Simulation summary

Crystal	Case	Theory	Remark	Minimum Cu-Cu interatomic distance in the cluster [Å]	d$_{min}$(Si_surf) [Å]	sum of the Bader charges of the cluster atoms [e]	m$_s$ of the cluster (Hirshfeld, net) [μ_B]	Cluster–support adhesion energy, E$_{adh}$ (gas-phase cluster fixed in the adsorbed geometry as reference, positive for binding) [eV]
a 3-atom Cu cluster on bare Si(100), with buckled dimers (p(2×2))	lowest heaped or upright form	r2SCAN+rVV10	may include a change of the surface itself; an atom lies within the surface	2.47	2.27	-0.03	0.0	7.30